Ru₃Ag (P4/mmm, #123); DFT (LDA); DOS within ~0.2 eV of E_F 1.250 states/eV per atom
ScCu (Pm3̄m, #221), in the unit cell of YCu; DFT (LDA); DOS within ~0.2 eV of E_F 0.798 states/eV per atom; mean Fermi velocity ⟨v_F⟩ 4.263 10⁵ m/s; intraband plasma frequency ω_p (isotropic average) 4.659 eV; ρ_0λ averaged over transport directions 10.79 10⁻¹⁶ Ω m²
WMoGeSi (Pmm2, #25); DFT (LDA); DOS within ~0.2 eV of E_F 0.353 states/eV per atom; mean Fermi velocity ⟨v_F⟩ 4.249 10⁵ m/s
K (Im-3m), -2% uniaxial strain along [110]; DFT (r2SCAN); DOS within ~0.2 eV of E_F 0.710 states/eV per atom; mean Fermi velocity ⟨v_F⟩ 8.913 10⁵ m/s; intraband plasma frequency ω_p (isotropic average) 4.239 eV; ρ_0λ averaged over transport directions 22.93 10⁻¹⁶ Ω m²; E_strain -1.562 meV atom⁻¹; uniaxial stress (tension positive) 0.068 GPa [experiment: unstrained K (bcc, Im-3m): plasma energy 3.72 eV (optical)]